Calculated properties

crystal  symmetry  system  method  remark  result
4H-SiC  P63mc  B-C pair (B_C–C_i), 4H polytype, charge 0, spin 1/2, on the quasi-cubic site of C, about Cs symmetry, nucleus: C with 4 Si at 1.84 to 1.91 Å, 2.62 Å from the atom with the most spin, mean of 2 alike  PBEsol on HSE06 geometries  this charge is never the stable one  isotropic ¹³C hyperfine coupling a 18.2 MHz; axial ¹³C hyperfine coupling b (A∥ = a + 2b) 2.51 MHz; net spin on the atom (in its Voronoi cell) 0.027 electrons
C  Fd-3m  vacancy of C next to a vacancy of C, charge +1, spin 1/2, about Cs symmetry, nucleus: C with 4 C at 1.54 to 1.57 Å, 2.44 Å from the atom with the most spin, mean of 2 alike  r2SCAN on HSE06 geometries  may be spin-contaminated; in a test radical the isotropic part was over 25% off the all-electron value  isotropic ¹³C hyperfine coupling a 21.5 MHz; axial ¹³C hyperfine coupling b (A∥ = a + 2b) 2.80 MHz